Crystal; Space group; Theory; Splitting of the conduction edge between the spins by G0W0 from HSE06 with spin-orbit coupling [eV]; Band gap by G0W0 from HSE06 with spin-orbit coupling [eV]; Margin from the conduction edge up to the lowest empty d level by G0W0 from HSE06 with spin-orbit coupling [eV]
iron(II) oxide; C2/c; spin-polarised G0W0 from HSE06 (with PBEsol+U's spin-orbit coupling added); 0.00; 2.39; 1.17